Calculated properties

| Crystal | Space group | Functional | Remark | Lowest q = 0 optical phonon frequency ν_opt (minus sign if imaginary) [cm⁻¹] |
|---|---|---|---|---|
| CaMgAl4 | F-43m | r²SCAN | - | 155.8 |
| Co4P6N12O | I-43m | PET-OMat-S (machine-learned potential) | not the ground state | 137.8 |
| BaAl2Hf2O8 | P-3 | SevenNet-l3i5 (machine-learned potential) | - | 54.10 |
| NbAg4 | I4/m | GGA-PBEsol | - | 118.5 |
| Mg2InO4 | I4/mmm | MACE-MPA-0 (machine-learned potential) | - | -264.8 |
| AgTlBr2Cl2 | Cm | PET-OMat-S+D3(BJ) (machine-learned potential) | - | 31.05 |
| TaMn2P2 | I4/mmm | SevenNet-l3i5 (machine-learned potential) | doubtful: it relaxed to a cell whose proportions differ from the given one's by over 8% | 35.47 |
| La4PdAg3 | Pmm2 | HSE | - | 18.13 |